At the PBEsol+DMFT at 600 K, paramagnetic level, rhombohedral GaInMnO$_4$ [R3m] (double counting: following, kelvin: 600) shows a charge gap of the paramagnetic DMFT solution of 1.7 eV, a maximum persistent local magnetic moment along one axis in the paramagnetic state (DMFT) of 4.8 μB and a largest equal-time local moment ⟨m_z²⟩^(1/2) from dynamical mean-field theory (DMFT) of 4.84 μB.